ZnHgSeTe (P3m1) was studied in HSE, where its calculated minimum vertical band gap equals 0.182 eV.
CsMg₃CdBi₃ (No. 25) was studied in HSE, where its calculated minimum vertical band gap equals 0.924 eV.
ordered Sc₀.₅Ga₀.₅N (No. 166) was studied in WC, where its calculated minimum vertical band gap equals 2.739 eV.
Within HSE, ordered InP₀.₅As₀.₅ (No. 6) is found to have a calculated minimum vertical band gap of 0.900 eV.
ordered In₀.₂₅Ga₀.₅Al₀.₂₅P (No. 111) was studied in HSE, where its calculated minimum vertical band gap equals 2.286 eV, its Voigt–Reuss–Hill shear modulus equals 48.92 GPa, its E_VRH equals 122.7 GPa, its elastic stiffness c11 equals 127.1 GPa, its elastic stiffness c12 equals 60.26 GPa and its elastic stiffness c13 equals 60.63 GPa.
Within HSEsol, CsNaInBi (R3m) is found to have a calculated minimum vertical band gap of 0.878 eV and a harmonic average of the effective mass of holes over crystal directions of 0.348 m_0.
SrSb4O6Br2 (I4/mmm) (+1.5% biaxial strain in the (001) plane) was studied in HISS+SOC, where its calculated minimum vertical band gap equals 1.821 eV.
TlC₄O₂F₂ (No. 2) (+1.5% axial strain along [010] at fixed cross-section) was studied in HSE (remark: doubtful: it relaxed to a cell whose proportions differ from the given one's by over 8%), where its calculated minimum vertical band gap equals 4.565 eV, its E(ε) − E(0) equals -0.148 meV per atom and its σ (uniaxial, tension positive) equals 0.266 GPa.
beta-MoSi2 (P6222) (+1.5% uniaxial strain along [0001]) was studied in GGA-PBEsol (remark: doubtful: the gap is so narrow that the bands may be crossed or inverted), where its calculated minimum vertical band gap equals 0.613 eV.
carbon disulfide (CS₂) (No. 60) was studied in evGW@r2SCAN, where its calculated minimum vertical band gap equals 6.812 eV.
Within TASK, La6MoO12 (R-3) is found to have a calculated minimum vertical band gap of 3.295 eV.
Within r2SCAN+D3(BJ), LiO₂Br (No. 138) ((001) plane strained biaxially by +2.4%) is found to have a calculated minimum vertical band gap of 2.116 eV.